{"compound": "molybdenite (MoS2)", "space_group": "P6_3/mmc, no. 194", "system": "neutral V_S, (0001)-oriented, in-plane biaxial strain of +1.5%, supercell size 24 atoms", "method": "PBE+D3(BJ)", "avg. 1NN radial relaxation around the defect (+ outward, − inward) [Å]": -0.022, "maximum change in position of a host atom [Å]": 0.039}
{"compound": "As1 Be2 Ca1 P1", "space_group": "C2/m, no. 12", "method": "PBE+D3", "me* [m_e]": 0.45}
{"compound": "Al2 Pt3 Zn3", "space_group": "Pm, no. 6", "system": "neutral Pt_Al (13-fold site), supercell of 32 atoms", "method": "PBEsol", "density of electronic states g(E) within roughly 0.4 eV on either side of the Fermi level [states/eV per atom]": 0.318}
{"compound": "HfZrSn2S8", "space_group": "C2/m", "method": "HSE06", "calculated band gap [eV]": 1.2}
{"compound": "wurtzite CdSe", "method": "PBEsol", "calculated lowest direct band-gap energy E_dir [eV]": 0.502, "experimental value": "band gap 1.74 eV (300 K)"}
{"compound": "As1 I2 Sr2 Tl1", "space_group": "P-6m2, no. 187", "system": "neutral V_As, +0.75% biaxial epitaxial strain on (0001) (ordered-phase indexing), 24-atom simulation cell, elemental phases as reference", "method": "SevenNet-l3i5 (machine-learned potential)", "E_form [eV]": 1.4}
{"compound": "Cl1 Cu2 I1(010)", "space_group": "Pmc2_1, no. 26", "system": "film 7.0 angstroms in thickness", "method": "PBE+D3(BJ)", "ionization energy [eV]": 4.4}
{"compound": "MgZnO2", "space_group": "P4/mmm", "system": "(110) surface, 10.6 Å film", "method": "PBE+D3", "electron affinity χ [eV]": 3.3}